## dehydrated a-SiO2 surface carrying free OH groups (1.4 per nm²) alongside strained, exposed Si atoms, C atom (bonded to 2 H, N and C) of intact adsorbed BuNH2, surface coverage 0.69 nm⁻²
r2SCAN ΔSCF on r2SCAN+rVV10 geometries results
remark: not checked against measurements; one small patch, and a learned potential made the glass; the surface is metastable, as it has a lower form
core-level C 1s binding-energy shift (relative to C bonded to 2 H, N and C in gaseous BuNH2): 1.25 eV
initial-state part of the C 1s shift (relative to C bonded to 2 H, N and C in gaseous BuNH2): 2.03 eV
final-state (screening) part of the C 1s shift (relative to C bonded to 2 H, N and C in gaseous BuNH2): -0.78 eV